Calculated properties

crystal & symmetry & theory & calculated direct band gap [eV] \\
\hline
ordered AlTe$_{0.5}$Se$_{0.25}$S$_{0.25}$ & P3m1, #156 & GW (G0W0@PBE) & 2.076 \\